Compound & Space group & System & Theory & Remark & Result \\
\hline
CsCl-type GdAl (110) & - & 5.1 Å film & HSE06 & - & net spin moment 3.83 μB per atom \\
HfTe4 & P4/mcc & - & r2SCAN+rVV10 & - & mean density of states in a window of roughly ±0.2 eV centred on E$_{F}$ 0.191 states/eV per atom \\
HfPdSb & Pnma, no. 62 & Cd incorporated on the Sb sublattice, 1 in 8 & PBEsol & - & substitution energy E$_{sub}$ 0.83 eV \\
Mg$_{5}$Ga$_{4}$Al$_{4}$ (100) & I4/m, no. 87 & 7.7 Å film & PBEsol & doubtful & mean density of states in a window of roughly ±0.2 eV centred on E$_{F}$ 0.388 states/eV per atom \\
V$_{7}$Mo & R$\bar{3}$m, no. 166 & Fe incorporated on the Mo sublattice, 1 in 4 & HSE06 & - & mean density of states in a window of roughly ±0.4 eV centred on E$_{F}$ 0.926 states/eV per atom \\
TiNb$_{2}$Sn & P4$_{2}$/mmc, no. 131 & Zr incorporated on the Nb sublattice, 1 in 16 & r2SCAN+SOC & - & mean density of states in a window of roughly ±0.4 eV centred on E$_{F}$ 1.172 states/eV per atom \\
Ba3SrPt3 & R-3 & - & HSE06 & - & mean density of states in a window of roughly ±0.4 eV centred on E$_{F}$ 0.422 states/eV per atom \\
YbPtSb & F$\bar{4}$3m, no. 216 & neutral Yb-on-Pt antisite, 24-atom cell & r2SCAN & doubtful & mean density of states in a window of roughly ±0.4 eV centred on E$_{F}$ 5.340 states/eV per atom \\
Ca$_{4}$Co$_{3}$NiO$_{4}$ & Fmmm, no. 69 & - & HISS & - & maximum site-projected spin moment 1.441 Bohr magnetons \\
ScPtIn$_{2}$ (001) & Cmcm, no. 63 & 15.1 Å film & HSEsol & - & mean density of states in a window of roughly ±0.2 eV centred on E$_{F}$ 0.340 states/eV per atom \\
La7Pt2Te2 & Imm2 & K substituting for La (3-fold site), 1 in 21 & vdW-DF3-opt2 & doubtful: it includes the strain energy of another functional's geometry & substitution energy E$_{sub}$ 1.15 eV \\
Zn$_{6}$S$_{5}$Se & C222, no. 21 & neutral S vacancy (site 3 of 3), 24-atom cell & DD-RSH-CAM & - & calculated largest energy gap near the Fermi level 2.940 eV; calculated highest occupied to lowest unoccupied eigenvalue gap 2.940 eV \\
BaGeOsO$_{6}$ (11$\bar{2}$0) & P312, no. 149 & 10.3 Å film & HSE06 & - & surface formation energy 0.35 J m⁻² \\
Sc$_{4}$Ag$_{2}$CuAl (11$\bar{2}$0) & R$\bar{3}$m, no. 166 & 4.7 Å film & PBEsol & - & surface formation energy 1.34 J m⁻² \\
Te$_{2}$O$_{3}$ClF & P1, no. 1 & - & LDA & - & calculated E$_{g}$ 2.84 eV \\
B2 CoFe & Pm-3m & Nb substituting for Co, 1 in 16 & r2SCAN & - & substitution energy E$_{sub}$ 1.38 eV \\